Calculated properties

At the PET-OMat-S (machine-learned potential) level, orthorhombic Ca6 Sn1 Zn5 (Immm) shows a bulk modulus of 32 GPa.